| Formula | Space group | System | Theory | Substitutional energy [eV] |
|---|---|---|---|---|
| Ti3FeN | Cmcm | S substituting for N, 1 in 6 | SevenNet-0 (machine-learned potential) | 1.80 |